Within r2SCAN+rVV10, Sn2OBr2 in C2/m is found to have a mean distance from the Br site to its 2 nearest neighbours of 2.940 Å.